| Compound | Symmetry | System | Method | Remark | Result |
|---|---|---|---|---|---|
| gaseous AlBr3(SMe2) | - | name: tribromo(dimethyl sulfide)aluminium | G0W0@ωB97X-D3(BJ)//ωB97X-D3(BJ) | not checked against measurements | binding energy of occupied level 8 counted down from the HOMO, degenerate levels counted once 14.5 eV; binding energy of occupied level 9 counted down from the HOMO, degenerate levels counted once 15.7 eV; binding energy of occupied level 10 counted down from the HOMO, degenerate levels counted once 16.1 eV; binding energy of occupied level 11 counted down from the HOMO, degenerate levels counted once 16.6 eV; binding energy of occupied level 12 counted down from the HOMO, degenerate levels counted once 16.9 eV; binding energy of occupied level 13 counted down from the HOMO, degenerate levels counted once 21.2 eV |
| solution-phase reaction H3PO4 + Mo(O)2(OH)(NHMo(O)2(OH)) → P(O)(OH)2(OMo(O)2(OH)) + Mo(O)2(OH)(NH2) (solvent: water) | - | in pure water, 1 M undissociated molecules, continuum solvation only | DLPNO-CCSD(T)/CBS//B3LYP-D4 plus ωB97M-V/SMD solvation | checked against only a few measurements | free-energy change ΔG from reactants to products at 25 °C -65.5 kJ mol⁻¹ |
| tetragonal (P42/nmc) ZrO2 with La on 3.12% of the cation sites and V on 3.12% of the cation sites | - | stress-free, one quasi-random Zr30LaVO64 cell | HSE | not checked against measurements | computed VBM–CBM gap (counting any defect levels) 4.36 eV |
| adsorbed H2 on the rhodium (211) surface already bearing 2.2 methylcyclopentadienyl groups per square nanometer | - | lateral cell area: 1.78 nm² | RPBE//rev-vdW-DF2 | the same calculation in rev-vdW-DF2 missed its lab check on clean surfaces; an adsorbed state may be short-lived; it may split as it lands | binding energy to the surface (negative if bound) -0.11 eV |
| homogeneous gas reaction of MoBr4 with N2O yielding MoOBr4 and N2 by transfer of an oxygen atom | - | - | ωB97M-V//ωB97X-D3(BJ) | this method missed its lab check on transition metals' reaction enthalpies | heat of reaction ΔH at 298 K -242.8 kJ mol⁻¹; reaction Gibbs free energy (T = 100 °C, p = 1 bar) -239.4 kJ mol⁻¹; reaction Gibbs free energy (T = 200 °C, p = 1 bar) -239.4 kJ mol⁻¹; reaction Gibbs free energy (T = 300 °C, p = 1 bar) -239.6 kJ mol⁻¹; reaction Gibbs free energy (T = 400 °C, p = 1 bar) -240.0 kJ mol⁻¹ |
| cubic tantalum carbide TaC | Fm-3m | sodium interstitial defect (Na_i) | RPBE on r2SCAN geometries | not checked against measurements | heat of solution of Na from bulk sodium 11.22 eV |
| cubic Rh-Al compound RhAl | Pm-3m | helium diffusing interstitially, helium pressure of 1 bar, dilute limit assumed, ignoring compound formation | RPBE + harmonic transition-state theory on rescaled r2SCAN geometries and vibrations | not checked against measurements | log10 permeability in atoms/(m·s) at 100 °C -61.9; log10 permeability in atoms/(m·s) at 400 °C -26.6; log10 permeability in atoms/(m·s) at 800 °C -10.2 |
| Ir(CH3C(O)CHC(CH2)O)(acac)2 adsorbed on Ir(100) | - | acac: acetylacetonate | rev-vdW-DF2 | this method missed its lab check | formation energy (reference phases: Ir(s), CH4(g), H2O(g), H2(g)) 13.15 eV |
| ordered In$_{0.25}$Al$_{0.75}$As | P-43m | Bi substitutional on Al, chemically ordered alloy | r2SCAN with HSE06 band edges | - | maximum stable charge state, q_max 2 e; lower limit of the stable charge states 0.00 e |
| α-cristobalite SiO2(101) surface with 4.9 single silanol groups per nm² | - | band of the rock of CH2 bonded to C and N (mixed with the rock of CH3 bonded to C; the highest in wavenumber of 3 such; 2 modes per cell) at the reacting site after the step O-H* + Hf(NEt2)4 → O-Hf(NEt2)3* + HNEt2, A_cell = 1.6 nm² | GGA-PBEsol | not checked against measurements; the product may have lower forms | absolute IR intensity A per cell (E-field perpendicular to the surface) 27 km/mol |
| Cl-covered Ge(110) | - | reaction GeCl2(g) + Cl* → GeCl3* (insertion in a surface bond) at a surface Ge atom, 1.36 nm² cell | r2SCAN+rVV10 | includes the strain of a crowded layer | change in activation energy on including ZPE, with the adsorbed state as the initial state 0.01 eV; ΔZPE of the transition state relative to the separated reactants 0.02 eV; zero-point energy correction to the adsorption energy before reaction 0.01 eV; zero-point energy correction to the reaction energy from the separated reactants to the product 0.04 eV |
| Si(100)-(2×1) with the dangling bond of every dimer atom saturated by one H | - | C atom (in C7H9Mn; bonded to 2 H and 2 C) of the adsorbed product of the step Si-H* + Mn(EtCp)2 → Si-Mn(EtCp)* + EtCpH, adsorbed at an areal density of 0.85/nm² | r2SCAN on r2SCAN+rVV10 geometries | the product may have lower forms | net Bader charge of the carbon atom in the ground state 0.07 e; Bader charge on core-ionised C, counting the hole's positive charge -1.08 e; gain in QTAIM electron population of the adsorbate due to the core hole (exaggerates the charge transfer) 0.16 |
| a-Si:H supercell of composition H12Si108 (hydrogen atomic fraction 10%) | - | reaction Si-Si + HBr → Si-Br + H-Si of one molecule with one Si-Si bond, at one 2.35 Å bond picked as typical, with the attacked Si bonded to 4 Si, and the leaving Si to 4 Si at angles of 98°, 100° and 102° to the bond, in the product | r2SCAN+rVV10 | a learned potential made the glass; the molecule splits at another bond first | separation between the attacked Si and the departing Si 3.81 angstrom; internuclear distance r between the attacked silicon and the bromine of the attacking molecule 2.30 angstrom; Br–H distance (Br from the molecule, H the transferred atom) 4.37 angstrom; distance of the transferred hydrogen atom from the leaving silicon atom 1.50 angstrom |
| MoBr4* → MoBr3* + Br* on Mo(110) precovered with 10.7 NH/nm² | - | lateral cell area: 1.12 nm² | harmonic transition-state theory on r2SCAN+rVV10//rev-vdW-DF2 | the same calculation in rev-vdW-DF2 missed its lab check on clean surfaces' barriers; an adsorbed state may be short-lived; may be too fast, as any rise to the separated fragments isn't counted | 200 °C forward rate constant, log10(k/s⁻¹) 12.5; 300 °C forward rate constant, log10(k/s⁻¹) 12.5; 400 °C forward rate constant, log10(k/s⁻¹) 12.5 |
| bare RuAl(110) | - | surface Ru atom (bonded to 6 Al and 4 Ru, and to 2 C of the adsorbate; 0.2 Å above the adsorbate-free surface's top heavy atom; one of 2 alike) beside intact adsorbed RuCp2, coverage 1.00 per nm² | PBEsol ΔSCF on r2SCAN+rVV10 geometries | its lab check passed, but had no case like this; partly dissociated, with a bond stretched by over 18%; at best metastable, as a reacted form is lower | binding energy offset of the ruthenium 3d5/2 photoemission peak from the substrate's own peak 0.27 eV |
| hexagonal palladium silicide Pd2Si | P-62m | Fe2P-type phase, under pure shear stress on (11-20) along [0001] | r²SCAN | - | change in volume when sheared to 14% strain 1.6 %; change in volume when sheared to 15.1% strain 1.9 %; change in volume when sheared to 15.8% strain 2.0 %; change in volume when sheared to 16.2% strain 2.2 %; change in volume when sheared to 16.6% strain 2.5 %; change in volume when sheared to 17.5% strain 2.7 % |
| added helium atom in amorphous Ta4N5 | - | in one cell, at the highest saddle of the easiest endless path, with nearby atoms N 1.95, N 1.96, Ta 2.15, N 2.19, N 2.23, Ta 2.28, Ta 2.63, Ta 2.71 Å away | r²SCAN | a learned potential made the glass; no mode is imaginary here, as the unstable one also moves the host | lowest of the three local vibrational mode (LVM) frequencies of He in the frozen host 186 cm^-1; frequency of the second-lowest of the three helium vibrational modes with the host held fixed 555 cm^-1; vibrational frequency ν_max of He (highest of 3 modes, fixed host) 974 cm^-1 |
| Pt at the coincidence interface of Mo(110) with TiN(001) | - | one solute atom per 0.84 nm², matched at 12:10 surface cells, rotated by 26.2°, TiN strained by -1.9% and -4.1% | RPBE | the same calculation in r2SCAN missed its lab check; an idealized interface, with no sites tried inside the TiN; the fracture surfaces are metastable | free-surface minus interface segregation energy per solute atom (Rice-Wang, negative = embrittling), with the solute on the TiN fracture surface 2.16 eV |
| low-density amorphous structure of InGaZnO4 at 5.24 grams per cubic centimetre | - | O atom (neighbours Ga at 1.87 Å (which has 4 O), In at 2.03 Å (5 O), In at 2.19 Å (5 O); 2.39 Å from the defect) at an O vacancy (charge +2; the missing O was bonded to 1 In and 2 Zn; nearest metals Zn at 2.2 Å, In at 2.4 Å, Zn at 3.0 Å, Ga at 3.1 Å and Ga at 3.2 Å) | r2SCAN with half a core hole | such values missed their lab check; a learned potential made the glass | O K-edge XAS onset shift vs. the same atom in the defect-free structure -0.90 eV; O K-edge NEXAFS centroid shift referenced to the same atom without the defect -0.48 eV |
| AlN (wurtzite), Zn content 8.33% and Hf content 8.33% of cation sites | - | (0001)-oriented film at +2% epitaxial strain, biaxial, one Al40Zn4Hf4N48 special quasirandom structure, uniform switching through the hexagonal layered (h-BN-type) phase | LDA | the same calculation in r2SCAN+rVV10 missed its lab check; real films switch at far lower fields | forward intrinsic coercive field (maximum-slope estimate from the switching path) 20.5 MV/cm; backward intrinsic coercive field (maximum-slope estimate from the switching path) 20.8 MV/cm |
| a 4-atom Co cluster on β-Si3N4(10-10) with 4.5 NH2 and 4.5 NH per nm² | - | lowest form found, unreacted with the surface | r2SCAN+rVV10 | this method missed its lab check; an atom lies within the surface | binding energy per atom relative to free atoms (positive = bound) 2.65 eV; fragmentation energy into adsorbed clusters of 2 and 2 atoms 2.26 eV |
| bare C54-TiSi2(001) | - | surface Si atom (bonded to 4 Ti and Si, and to Zr of the adsorbate; 0.1 Å below the adsorbate-free surface's top heavy atom) beside intact adsorbed ZrCp(NMe2)3, coverage 0.64 per nm² | r2SCAN+rVV10 | the thin slab distorts; the surface is metastable, as it has a lower form; at best metastable, as a reacted form is lower | length of the shortest silicon–titanium bond 2.50 angstrom; longest Si–Ti bond length 2.69 angstrom; d(Si–Si) 2.50 angstrom; bond length between surface Si and adsorbate Zr 2.78 angstrom |
| amorphous ternary oxide containing indium and zinc in a mole ratio of 1 to 1 | - | O atom (neighbours In at 2.12 Å (which has 6 O), In at 2.18 Å (6 O), In at 2.27 Å (6 O), In at 2.45 Å (6 O)), pristine structure from quench run 5, 1 eV line broadening, absolute energy scale set by the measured peak of ZnO | r2SCAN with a full core hole | such values missed their lab check; a learned potential made the glass | oxygen K-edge XAS onset (0.25 Mb cross-section threshold) 531.34 eV; center of mass of the O K-edge XAS spectrum between 528 and 548 eV 537.97 eV; energy position of peak 1 of 2 in the O K-edge X-ray absorption near-edge structure 533.1 eV; photon energy of O K-edge absorption peak 2 of 2 539.8 eV |
| tetragonal P42/nmc Hf0.5Zr0.5O2 with Y and P substituting 3.12% and 3.12% of the cations, respectively | - | relaxed lattice parameters and positions (zero stress), one Hf15Zr15YPO64 SQS, no configurational averaging | r2SCAN+rVV10 | - | mass density ρ 8.074 g/cm³; effective polar phonon frequency 200 cm^-1 |
| cleavage of the SiF2-Si back bond (the Si-Si bond) by aqueous OH⁻ and N(CH3)4⁺ on an edge of a ten-atom Si cluster capped with H, representing a Si(100) face | - | associative reaction path, 1 M etchant as a preformed complex, 3 added explicit waters | r2SCAN-D4/SMD//B3LYP-D4 | this method missed its lab check; no saddle was found, so a constrained structure stands in for it | first transition-state free energy with respect to infinitely separated reactants (silicon–oxygen bond formation and hydrogen transfer, 25 °C) 38.2 kJ mol⁻¹ |
| hexagonal La2O3 | P-3m1 | nitrogen–hydrogen defect pair (N_O–H_i), charge -1, spin 1/2, on the O site with 6 La at a mean 2.73 Å, about C3v symmetry, nucleus: La with 6 O at 2.36 to 2.78 Å, 1 H at 2.38 Å and 1 N at 2.83 Å, 2.38 Å from the atom with the most spin, mean of 3 alike | DD-PBE0 on HSE06 geometries | this charge is never the stable one | net spin within the atom's Voronoi cell 0.061 electrons |
| polar Pca2_1 HfO2(001) slab between the (110) faces of two molybdenum electrodes shorted together | - | 8 cation planes thick, bcc Mo strained to fit the film, abrupt single-domain model, polarization counted from cubic fluorite, with 1/2 N added for each outermost cation at its top interface, at the bottom electrode | TASK on r2SCAN+rVV10 geometries | the same calculation in r2SCAN+rVV10 missed its lab check; includes any change in the interface's bonding | electron barrier change ΔΦ_n upon polarization switching (away from the electrode minus toward it) -0.51 eV |
| 6-atom Mn cluster on θ-TaN(0001) with a full layer of NH in the sites of the next N | - | most stable of the structures adsorbed flat | GGA-PBEsol | an idealized termination | shortest Mn-Mn distance in the cluster 2.44 angstrom; shortest adsorbate–N(surface) distance 2.03 angstrom; Bader net charge on the supported cluster (positive = electron-deficient) 3.63 e; Hirshfeld-partitioned net spin moment on the supported cluster 0.2 μB; cluster–support adhesion energy, E_adh (gas-phase cluster fixed in the adsorbed geometry as reference, positive for binding) 8.33 eV |
| the gas-phase protolysis Ti(NH2)3F + NH3 → Ti(NH2)4 + HF | - | - | PW6B95-D3(BJ)//ωB97X-D3(BJ) | the same calculation in ωB97M-V missed its lab check on transition metals' reaction enthalpies | heat of reaction ΔH at 298 K 119.1 kJ mol⁻¹ |
| alpha-GaN | - | lithium–oxygen defect pair (LiGa–ON), q = +1, S = 1, approximate C1 symmetry | PBEsol on HSE06 geometries | - | spin population summed over all Ga atoms 0.01 electrons; spin population summed over all Li atoms 0.04 electrons; spin population summed over all N atoms 1.95 electrons; spin population summed over all O atoms 0.01 electrons |
| gas-phase oxygen transfer Rh(hfac)(CO) + N2O → RhO(hfac)(CO) + N2 | - | hfac: hexafluoroacetylacetonate | PBE0-D3(BJ)//ωB97X-D3(BJ) | the same calculation in ωB97M-V missed its lab check on activation energies; a far lower saddle may exist | enthalpic barrier at 298 K from infinitely separated reactants along the triplet reaction path 110.0 kJ mol⁻¹ |
| amorphous In-Ga-Zn oxide (In:Ga:Zn = 2:3:1) | - | In atom (bonded to 5 O; 2.76 Å from the defect) at an O vacancy with one H 2.5 Å away (charge -1; as H on metal; the missing O was bonded to 2 In, 1 Ga and 1 Zn; the metals nearest to the vacant site are In at 1.6 Å, Ga at 1.7 Å, Zn at 2.3 Å, In at 2.6 Å and In at 3.5 Å) | r²SCAN | not checked against measurements; a learned potential made the glass; metals trap two of the electrons, and in HSE06 such forms are almost never as stable as charge +1; without the cell's charged background, about 0.2 eV higher per unit of positive charge; with the core hole its sign may differ | initial-state contribution to the In 1s binding energy shift from the average over In atoms in the defect-free film 0.33 eV; initial-state contribution to the In 1s binding energy shift, referenced to the same atom with no defect present 0.36 eV |